Computed values

In the lab, AgF (Fm-3m) shows a formation enthalpy of -204.6 kJ/mol, or -1.06 eV/atom (298 K). We ran DFT (r2SCAN) on rock salt AgF in Fm-3m and found that its formation energy from the elements is -1.1 eV/atom.

We ran DFT (r2SCAN) on Rb3(CO3)2 in Pnnm and found that its formation energy from the elements is -1.7 eV/atom.

When Sc2TeS2 in Immm is calculated with hybrid DFT (HSE06), the formation energy from the elements is -1.9 eV/atom.

We ran HSEsol on CaHg7Zn24Se32 in Cm and found that its formation energy from the elements is -0.8 eV/atom.

We ran DFT (r2SCAN) on CaNi2Al5 in Immm and found that its formation energy from the elements is -0.5 eV/atom.

When Pb8Sn7WTe16 in Cm is calculated with r2SCAN+rVV10, the formation energy from the elements is -0.3 eV/atom.

When B19′ ZrCu is calculated with r2SCAN+rVV10, the formation energy from the elements is -0.1 eV/atom.

When ScZr2Sb in Cmcm is calculated with r2SCAN+rVV10, the formation energy from the elements is -0.6 eV/atom.

When Ba2AuZn3 in Cm is calculated with DFT (r2SCAN), the formation energy from the elements is -0.4 eV/atom.

We ran r2SCAN+rVV10 on Bi2AsSe in R-3m and found that its formation energy from the elements is -0.1 eV/atom.

We ran DFT (r2SCAN) on La5W2O12 in C2/m and found that its formation energy from the elements is -3.3 eV/atom.

When sudovikovite (PtSe2) is calculated with optB86b-vdW, the formation energy from the elements is -0.4 eV/atom.

When HfZr5C4 in C2/m is calculated with DFT (r2SCAN), the formation energy from the elements is -0.8 eV/atom.

When Sr2Hf7O16 in R-3 is calculated with r2SCAN+rVV10, the formation energy from the elements is -3.8 eV/atom.

When Y2ZrO5 in P2_1/c is calculated with DFT (r2SCAN), the formation energy from the elements is -3.8 eV/atom.

When Ag2CuPO4 in P1 is calculated with DFT (r2SCAN), the formation energy from the elements is -1.2 eV/atom.